Simulation summary

compound & space group & system & functional & net spin on the atom (in its Voronoi cell) [electrons] \\
\hline
ordered Hf₀.₅Zr₀.₅O₂ & Pc & N_O-Ta_Hf associate, polar orthorhombic phase, Hf and Zr in alternate (001) planes, charge -1, spin 1/2, on the O site with 2 Hf and 2 Zr at a mean 2.19 Å, about C1 symmetry, nucleus: Zr with 6 O at 2.07 to 2.28 Å and 1 N at 2.09 Å, 3.42 Å from the atom with the most spin & DD-PBE0 on HSE06 geometries & 0.012 \\